Computed values

## tetragonal PdTi2Zn5 (space group I4/mmm)
r2SCAN meta-GGA results
elastic stiffness constant C11: 166 GPa
elastic stiffness constant C12: 95.4 GPa
elastic stiffness constant C13: 102 GPa
elastic stiffness constant C33: 167 GPa
elastic stiffness constant C44: 94.1 GPa
elastic stiffness constant C66: 67.3 GPa

## rhombohedral Al2HfSc4 (space group R-3m)
r2SCAN meta-GGA results
elastic stiffness constant C11: 131 GPa
elastic stiffness constant C12: 69.8 GPa
elastic stiffness constant C13: 32.1 GPa
elastic stiffness constant C33: 122 GPa
elastic stiffness constant C44: 50.4 GPa
elastic stiffness constant C14: 18.8 GPa

## LaNiCuSi2 (space group P4/nmm)
r2SCAN meta-GGA results
elastic stiffness constant C11: 227 GPa
elastic stiffness constant C12: 50.7 GPa
elastic stiffness constant C13: 89.1 GPa
elastic stiffness constant C33: 194 GPa
elastic stiffness constant C44: 93.8 GPa
elastic stiffness constant C66: 53.7 GPa

## monoclinic Cu3Mg2Pd4 (space group C2/m)
r2SCAN meta-GGA results
elastic stiffness constant C44: 67.2 GPa
elastic stiffness constant C55: 38.6 GPa
elastic stiffness constant C66: 65.2 GPa
elastic stiffness constant C15: 33.1 GPa
elastic stiffness constant C25: -3.8 GPa
elastic stiffness constant C35: -19.9 GPa